First-principles data

Formula, Case, Functional, Remark, Reaction energy (from the separated reactants to the adsorbed products) [eV]
"OH-covered m-HfO2(-111) (terminal hydroxyls: 2.3 nm⁻², bridging hydroxyls: 2.3 nm⁻²)", "reaction MoCl5 → MoCl4* + Cl*, 1.31 nm² of surface per supercell", ωB97M-V//r²SCAN+rVV10, not checked against measurements; other bonds change too, -4.13